Simulation summary

Within DFT-r2SCAN, the (001) surface of Ge3Si (space group P21/m) (13.0 Å film, hydrogen-capped) is found to have a surface energy relative to the bulk and H2 molecules of 0.296 J/m².

GeSi₅(010) (space group P2₁/m) (7.7 Å film, hydrogen-capped) was studied in mBEEF (remark: doubtful: it includes the strain energy of another functional's geometry), where its surface energy relative to the bulk and H2 molecules equals 0.085 J/m².

SnSiGe₂(010) (space group Pmc2₁) (21.3 Å film, hydrogen-capped) was studied in LAK (remark: doubtful: it includes the strain energy of another functional's geometry), where its surface energy relative to the bulk and H2 molecules equals 0.332 J/m².

SiSn(001) (space group Fmmm) (5.5 Å film, hydrogen-capped) was studied in DFT-HSE06 (remark: doubtful: it includes the strain energy of another functional's geometry), where its surface energy relative to the bulk and H2 molecules equals 0.774 J/m².

SnGe₃(110) (space group Imm2) (11.9 Å film, hydrogen-capped) was studied in r2SCAN+SOC (remark: doubtful: it includes the strain energy of another functional's geometry), where its surface energy relative to the bulk and H2 molecules equals 0.434 J/m².

Within optPBE-vdW, SnGeSi₄(100) (space group I4̄m2) (4.0 Å film, hydrogen-capped) (remark: doubtful: it includes the strain energy of another functional's geometry) is found to have a surface energy relative to the bulk and H2 molecules of 0.284 J/m².

The (001) surface of SnGe (space group P21) (15.1 Å film, hydrogen-capped) was studied in r2SCAN+D3(BJ)-ATM, where its surface energy relative to the bulk and H2 molecules equals 0.747 J/m².

silicon(010) (space group P2₁/m) (9.6 Å film, hydrogen-capped) was studied in DFT (LDA) (remark: doubtful: it includes the strain energy of another functional's geometry), where its surface energy relative to the bulk and H2 molecules equals 0.065 J/m².

Within r2SCAN+D3(BJ), SnGe₄Si(010) (space group Cm) (8.2 Å film, hydrogen-capped) (remark: doubtful: it includes the strain energy of another functional's geometry) is found to have a surface energy relative to the bulk and H2 molecules of 0.401 J/m².

Within BLYP, Si₃Ge₂Sn(010) (space group Cm) (8.0 Å film, hydrogen-capped) (remark: doubtful: it includes the strain energy of another functional's geometry) is found to have a surface energy relative to the bulk and H2 molecules of 0.116 J/m².

Within vdW-DF2, the (10-11) surface of 4H-Ge (space group P63/mmc) (10.9 Å film, hydrogen-capped) (remark: doubtful: it includes the strain energy of another functional's geometry) is found to have a surface energy relative to the bulk and H2 molecules of 0.541 J/m².

Within DFT-PBEsol, SnGe₄(110) (space group I4₁/a) (9.8 Å film, hydrogen-capped) is found to have a surface energy relative to the bulk and H2 molecules of 0.465 J/m².

Within DFT-r2SCAN, Sn₂Si₅(001) (space group C2/m) (9.2 Å film, hydrogen-capped) is found to have a surface energy relative to the bulk and H2 molecules of 0.386 J/m².

Within vdW-DF3-opt2, the (110) surface of SnGe2 (space group Imma) (6.0 Å film, hydrogen-capped) (remark: doubtful: it includes the strain energy of another functional's geometry) is found to have a surface energy relative to the bulk and H2 molecules of 0.507 J/m².

Within DFT-r2SCAN, the (010) surface of SiGe (space group Cm) (5.9 Å film, hydrogen-capped) is found to have a surface energy relative to the bulk and H2 molecules of 0.230 J/m².

Within PET-MAD-S 1.6 (machine-learned potential), the (100) surface of Ge2Si (space group P2/m) (10.3 Å film, hydrogen-capped) is found to have a surface energy relative to the bulk and H2 molecules of 0.500 J/m².